Relaxed structures from a DFT study of SiH3N(CH3)2 adsorbed on Si-terminated tetragonal MoSi2(112) precovered with 8.1 Cl per nm²

They can include metastable forms and reference structures, such as a clean host or a free molecule. Learned potentials proposed many of the starting structures, and made any amorphous part.

A slab (C2Cl10H9Mo24NSi61), relaxed in rev-vdW-DF2 with the first 48 atoms held:
107
Lattice="12.8556 0 0 -3.222 9.6417 0 0 0 27.5" pbc="T T F"
Si 3.178 3.18 6
Si 9.606 3.18 6
Si -0.039 6.394 6
Si 6.389 6.394 6
Si 3.172 9.608 6
Si 9.6 9.608 6
Si 5.609 2.397 6.673
Si 12.036 2.397 6.673
Si 2.392 5.611 6.673
Si 8.82 5.611 6.673
Si -0.825 8.825 6.673
Si 5.603 8.825 6.673
Mo 1.581 1.583 7.321
Mo 8.009 1.583 7.321
Mo 4.793 4.797 7.321
Mo 11.22 4.797 7.321
Mo 1.576 8.011 7.321
Mo 8.004 8.011 7.321
Si 3.982 0.769 7.968
Si 10.41 0.769 7.968
Si 0.765 3.983 7.968
Si 7.193 3.983 7.968
Si 3.977 7.197 7.968
Si 10.404 7.197 7.968
Si 3.196 3.199 8.641
Si 9.624 3.199 8.641
Si -0.02 6.413 8.641
Si 6.407 6.413 8.641
Si 3.191 9.627 8.641
Si 9.619 9.627 8.641
Mo 5.597 2.385 9.289
Mo 12.024 2.385 9.289
Mo 2.38 5.599 9.289
Mo 8.808 5.599 9.289
Mo -0.836 8.813 9.289
Mo 5.591 8.813 9.289
Si 1.57 1.571 9.937
Si 7.997 1.571 9.937
Si 4.781 4.785 9.937
Si 11.209 4.785 9.937
Si 1.564 7.999 9.937
Si 7.992 7.999 9.937
Si 4 0.787 10.609
Si 10.428 0.787 10.609
Si 0.784 4.001 10.609
Si 7.212 4.001 10.609
Si 3.995 7.215 10.609
Si 10.423 7.215 10.609
Mo 3.197 3.194 11.237
Mo 9.602 3.196 11.234
Mo 3.184 9.618 11.224
Mo -0.025 6.404 11.271
Mo 6.407 6.389 11.279
Mo 9.607 9.612 11.273
Si 5.615 2.37 11.878
Si 2.409 5.604 11.863
Si 8.756 5.658 11.89
Si -0.822 8.823 11.87
Si 5.582 8.829 11.892
Si 12.003 2.379 12.036
Si 8.018 1.609 12.531
Si -1.456 4.743 12.566
Si 1.608 1.611 12.664
Si 4.795 4.771 12.7
Si 1.626 8.048 12.682
Si 8.035 8.022 12.773
Mo 4.013 0.786 13.121
Mo 3.989 7.217 13.107
Mo 10.368 0.797 13.196
Mo 7.225 3.928 13.221
Mo 0.885 4.041 13.177
Mo -2.385 7.233 13.191
Si 3.23 3.108 13.797
Si 6.279 6.671 13.822
Si -3.076 9.554 13.79
Si 0.083 6.396 13.865
Si 9.576 4.837 13.974
Si 2.982 9.346 14.364
Si 5.74 2.2 14.455
Si 9.157 2.593 14.502
Si 2.687 5.519 14.469
Si -0.535 8.72 14.469
Si 5.479 8.992 14.532
Si 11.765 1.365 15.135
Cl 0.013 3.222 15.434
Cl 6.742 5.263 15.394
Cl 9.805 6.399 15.55
Cl 2.402 8.75 16.313
Cl 5.379 2.484 16.502
Cl 2.831 5.276 16.545
H -0.209 6.005 16.528
Cl -0.959 8.998 16.501
Cl 8.829 2.533 16.576
Cl 5.732 8.552 16.572
Cl 11.808 0.742 17.1
Si -0.148 5.894 18.044
H 9.374 5.158 18.166
H 0.344 4.52 18.351
H 0.752 6.966 18.547
H 10.701 4.03 18.557
H 9.838 7.695 18.573
N -1.674 6.063 18.84
C 10.223 4.974 18.855
C -2.229 7.335 19.263
H -1.444 8.101 19.316
H 9.803 4.842 19.869
H 10.172 7.235 20.265

A slab (C2Cl10H9Mo24NSi61), relaxed in rev-vdW-DF2 with the first 48 atoms held:
107
Lattice="12.8556 0 0 -3.222 9.6417 0 0 0 27.5" pbc="T T F"
Si 3.178 3.18 6
Si 9.606 3.18 6
Si -0.039 6.394 6
Si 6.389 6.394 6
Si 3.172 9.608 6
Si 9.6 9.608 6
Si 5.609 2.397 6.673
Si 12.036 2.397 6.673
Si 2.392 5.611 6.673
Si 8.82 5.611 6.673
Si -0.825 8.825 6.673
Si 5.603 8.825 6.673
Mo 1.581 1.583 7.321
Mo 8.009 1.583 7.321
Mo 4.793 4.797 7.321
Mo 11.22 4.797 7.321
Mo 1.576 8.011 7.321
Mo 8.004 8.011 7.321
Si 3.982 0.769 7.968
Si 10.41 0.769 7.968
Si 0.765 3.983 7.968
Si 7.193 3.983 7.968
Si 3.977 7.197 7.968
Si 10.404 7.197 7.968
Si 3.196 3.199 8.641
Si 9.624 3.199 8.641
Si -0.02 6.413 8.641
Si 6.407 6.413 8.641
Si 3.191 9.627 8.641
Si 9.619 9.627 8.641
Mo 5.597 2.385 9.289
Mo 12.024 2.385 9.289
Mo 2.38 5.599 9.289
Mo 8.808 5.599 9.289
Mo -0.836 8.813 9.289
Mo 5.591 8.813 9.289
Si 1.57 1.571 9.937
Si 7.997 1.571 9.937
Si 4.781 4.785 9.937
Si 11.209 4.785 9.937
Si 1.564 7.999 9.937
Si 7.992 7.999 9.937
Si 4 0.787 10.609
Si 10.428 0.787 10.609
Si 0.784 4.001 10.609
Si 7.212 4.001 10.609
Si 3.995 7.215 10.609
Si 10.423 7.215 10.609
Mo 3.196 3.194 11.237
Mo 9.602 3.195 11.232
Mo 3.183 9.618 11.223
Mo -0.025 6.404 11.272
Mo 6.406 6.39 11.28
Mo 9.607 9.612 11.271
Si 5.615 2.37 11.878
Si 2.408 5.604 11.864
Si 8.756 5.658 11.889
Si -0.822 8.823 11.87
Si 5.581 8.83 11.892
Si 12.003 2.379 12.037
Si 8.019 1.609 12.532
Si -1.456 4.742 12.566
Si 1.608 1.613 12.662
Si 4.795 4.77 12.7
Si 1.626 8.047 12.68
Si 8.035 8.023 12.771
Mo 4.014 0.786 13.121
Mo 3.989 7.218 13.106
Mo 10.369 0.798 13.195
Mo 7.225 3.927 13.221
Mo 0.885 4.041 13.181
Mo -2.386 7.233 13.19
Si 3.232 3.106 13.798
Si 6.278 6.675 13.823
Si -3.069 9.554 13.784
Si 0.081 6.396 13.864
Si 9.574 4.842 13.972
Si 2.979 9.342 14.364
Si 5.75 2.194 14.455
Si 9.167 2.6 14.502
Si 2.699 5.511 14.467
Si -0.53 8.719 14.469
Si 5.477 8.996 14.532
Si 11.773 1.356 15.131
Cl 6.738 5.264 15.391
Cl 0.008 3.219 15.456
Cl 9.798 6.395 15.548
Cl 2.4 8.741 16.311
Cl 5.4 2.475 16.505
Cl 2.849 5.264 16.541
Cl -0.945 9.005 16.504
Cl 8.874 2.572 16.585
H -0.219 5.987 16.585
Cl 5.721 8.564 16.574
Cl 11.839 0.658 17.07
Si -0.329 6.116 18.095
H -1.634 6.763 18.4
H 0.991 3.003 18.503
H 11.19 2.999 18.494
H 0.843 6.91 18.556
N -0.344 4.609 18.942
H 10.407 4.527 18.979
C 0.855 3.839 19.218
C 11.275 3.878 19.158
H 1.746 4.48 19.166
H 0.801 3.404 20.232
H 11.224 3.512 20.2

A slab (C2Cl10H9Mo24NSi61), relaxed in rev-vdW-DF2 with the first 48 atoms held:
107
Lattice="12.8556 0 0 -3.222 9.6417 0 0 0 27.5" pbc="T T F"
Si 3.178 3.18 6
Si 9.606 3.18 6
Si -0.039 6.394 6
Si 6.389 6.394 6
Si 3.172 9.608 6
Si 9.6 9.608 6
Si 5.609 2.397 6.673
Si 12.036 2.397 6.673
Si 2.392 5.611 6.673
Si 8.82 5.611 6.673
Si -0.825 8.825 6.673
Si 5.603 8.825 6.673
Mo 1.581 1.583 7.321
Mo 8.009 1.583 7.321
Mo 4.793 4.797 7.321
Mo 11.22 4.797 7.321
Mo 1.576 8.011 7.321
Mo 8.004 8.011 7.321
Si 3.982 0.769 7.968
Si 10.41 0.769 7.968
Si 0.765 3.983 7.968
Si 7.193 3.983 7.968
Si 3.977 7.197 7.968
Si 10.404 7.197 7.968
Si 3.196 3.199 8.641
Si 9.624 3.199 8.641
Si -0.02 6.413 8.641
Si 6.407 6.413 8.641
Si 3.191 9.627 8.641
Si 9.619 9.627 8.641
Mo 5.597 2.385 9.289
Mo 12.024 2.385 9.289
Mo 2.38 5.599 9.289
Mo 8.808 5.599 9.289
Mo -0.836 8.813 9.289
Mo 5.591 8.813 9.289
Si 1.57 1.571 9.937
Si 7.997 1.571 9.937
Si 4.781 4.785 9.937
Si 11.209 4.785 9.937
Si 1.564 7.999 9.937
Si 7.992 7.999 9.937
Si 4 0.787 10.609
Si 10.428 0.787 10.609
Si 0.784 4.001 10.609
Si 7.212 4.001 10.609
Si 3.995 7.215 10.609
Si 10.423 7.215 10.609
Mo 3.197 3.193 11.237
Mo 9.602 3.196 11.234
Mo 3.183 9.618 11.223
Mo -0.025 6.403 11.27
Mo 6.406 6.39 11.28
Mo 9.607 9.613 11.272
Si 5.615 2.369 11.88
Si 2.409 5.604 11.864
Si 8.755 5.658 11.889
Si -0.822 8.822 11.871
Si 5.581 8.831 11.893
Si 12.002 2.379 12.038
Si 8.02 1.61 12.532
Si -1.455 4.742 12.569
Si 1.61 1.61 12.66
Si 4.796 4.771 12.698
Si 1.626 8.047 12.68
Si 8.034 8.025 12.768
Mo 4.013 0.783 13.124
Mo 3.989 7.218 13.106
Mo 10.367 0.799 13.199
Mo 7.225 3.926 13.222
Mo 0.888 4.039 13.176
Mo -2.387 7.233 13.185
Si 3.234 3.106 13.796
Si 6.279 6.676 13.823
Si -3.069 9.554 13.788
Si 0.08 6.39 13.86
Si 9.573 4.842 13.974
Si 2.976 9.337 14.372
Si 5.752 2.19 14.456
Si 9.161 2.599 14.511
Si 2.7 5.514 14.471
Si -0.53 8.706 14.471
Si 5.476 8.996 14.534
Si 11.766 1.351 15.141
Cl 0.044 3.198 15.432
Cl 6.731 5.261 15.391
Cl 9.77 6.424 15.536
Cl 2.398 8.743 16.323
Cl 5.394 2.476 16.503
Cl 2.845 5.278 16.541
Cl -0.952 8.944 16.506
Cl 8.86 2.571 16.588
H -0.249 5.886 16.571
Cl 5.728 8.562 16.575
Cl 11.817 0.725 17.103
H 11.007 4.52 17.792
Si -0.637 5.373 17.947
H 0.529 4.604 18.467
H -2.504 8.114 18.809
H 9.755 6.431 18.856
N -1.016 6.612 19.088
H 0.064 8.445 19.221
C -2.361 7.123 19.282
H 1.013 6.968 19.529
C 0.028 7.435 19.673
H 10.28 7.234 20.361
H -0.141 7.557 20.758
